We ran r2SCAN on Ni3PtGa3Al [#146] and found that its color coordinate L* is 77, its CIELAB red-green coordinate a* is -2, its CIELAB b* is 1 and its chroma (C*ab) is 3.
We ran r2SCAN on SrMgGa [#12] and found that its color coordinate L* is 80, its CIELAB red-green coordinate a* is 3, its CIELAB b* is 1 and its chroma (C*ab) is 3.
When Ag5Au6Ga [#65] is calculated with r2SCAN, the color coordinate L* is 90, the CIELAB red-green coordinate a* is 1, the CIELAB b* is 21 and the chroma (C*ab) is 21.
When Ca2MgCu4 [#140] is calculated with r2SCAN, the color coordinate L* is 83, the CIELAB red-green coordinate a* is -1, the CIELAB b* is 7 and the chroma (C*ab) is 7.
When Ni7AsP2 [I4/mmm] is calculated with r2SCAN, the color coordinate L* is 78, the CIELAB red-green coordinate a* is -1, the CIELAB b* is 7 and the chroma (C*ab) is 7.
We ran r2SCAN on Ca3Ir3Zn [#63] and found that its color coordinate L* is 76, its CIELAB red-green coordinate a* is -2, its CIELAB b* is 4 and its chroma (C*ab) is 4.
We ran r2SCAN on Ag2Zn5Ga [I4mm] and found that its color coordinate L* is 91, its CIELAB red-green coordinate a* is 2, its CIELAB b* is 0.00 and its chroma (C*ab) is 2.
We ran r²SCAN+rVV10 on CoRhSe4 [#10] and found that its color coordinate L* is 75, its CIELAB red-green coordinate a* is -1, its CIELAB b* is -1 and its chroma (C*ab) is 2.
When Mg3TiPt12 [#123] is calculated with r2SCAN, the color coordinate L* is 85, the CIELAB red-green coordinate a* is 0.00, the CIELAB b* is 2 and the chroma (C*ab) is 2.
When SmRuGe [#129] is calculated with r2SCAN, the color coordinate L* is 73, the CIELAB red-green coordinate a* is -4, the CIELAB b* is 0.00 and the chroma (C*ab) is 4.
We ran r2SCAN on Y2Ru2Al [#15] and found that its color coordinate L* is 79, its CIELAB red-green coordinate a* is 1, its CIELAB b* is 0.00 and its chroma (C*ab) is 1.
When anti-ThCr2Si2-type Ce2BiO2 [I4/mmm] is calculated with r2SCAN, the color coordinate L* is 61, the CIELAB red-green coordinate a* is -3, the CIELAB b* is 5 and the chroma (C*ab) is 6.